Computed values

cubic scandium sesquioxide, rhodium incorporated on the scandium sublattice, on the 8a site with 6 O neighbours at a mean 2.12 Å / DD-RSH-CAM / distance from the Rh atom to its nearest neighbour, O (charge +4) 1.88 Å / displacement of the Rh atom from the lattice site (charge +4) 0.00 Å / distance from the Rh atom to its nearest neighbour, O (charge +2) 1.95 Å / displacement of the Rh atom from the lattice site (charge +2) 0.00 Å / distance from the Rh atom to its nearest neighbour, O (charge +1) 1.98 Å / displacement of the Rh atom from the lattice site (charge +1) 0.00 Å